{"formula": "h-boron nitride", "case": "N_{B}, at the measured lattice, charge -1, spin 1/2, about Cs symmetry, nucleus: N with 2 B at 1.38 Å, 2.19 Å from the atom with the most spin", "xc": "DD-PBE0 on HSE06 geometries", "remark": "a lower, rearranged state exists; the sign means little, as η is near 1", "quadrupolar coupling constant CQ for nitrogen-14 [MHz]": -2.10}
{"formula": "GaN (gallium(III) nitride)", "case": "Be_{Ga}–In_{Ga} complex, charge 0, spin 1/2, about C1 symmetry, nucleus: N with 4 Ga at 1.95 Å, 2.99 Å from the atom with the most spin", "xc": "r²SCAN on HSE06 geometries", "quadrupolar coupling constant CQ for nitrogen-14 [MHz]": 0.27, "integrated spin magnetization in the atom's Voronoi volume [electrons]": 0.051}
{"formula": "AlN (aluminum nitride)", "case": "Sr_{Al}, charge +2, spin 3/2, about Cs symmetry, nucleus: N with 4 Al at 1.87 to 1.89 Å, 2.78 Å from the atom with the most spin", "xc": "r²SCAN on HSE06 geometries", "remark": "the ground state is unsure", "quadrupolar coupling constant CQ for nitrogen-14 [MHz]": 0.32, "integrated spin magnetization in the atom's Voronoi volume [electrons]": 0.081}
{"formula": "beta-silicon nitride", "sg": "P6₃/m", "case": "Ir_{Si}, charge 0, spin 1/2, about Cs symmetry, nucleus: N with 2 Si at 1.69 to 1.71 Å and 1 Ir at 1.97 Å, 1.97 Å from the atom with the most spin, mean of 2 alike", "xc": "r²SCAN on HSE06 geometries", "quadrupolar coupling constant CQ for nitrogen-14 [MHz]": -2.62, "integrated spin magnetization in the atom's Voronoi volume [electrons]": 0.097}